{"formula": "CH2CCH2 on Ni-terminated delta-Ni2Si(100) (axes b < a < c)", "xc": "detailed balance with unit sticking on r2SCAN+rVV10//rev-vdW-DF2", "remark": "the same calculation in rev-vdW-DF2 missed its lab check on binding energies", "log10 of the desorption rate constant in s⁻¹ (200 °C)": -3.0, "log10 of the desorption rate constant in s⁻¹ (300 °C)": 0.5, "log10 of the desorption rate constant in s⁻¹ (400 °C)": 2.9}